DFT results

Within PBE+D3(BJ), Ga$_2$SeTe (space group P$\bar{3}$m1, no. 164) is found to have a formation energy per atom of -0.40 eV/atom.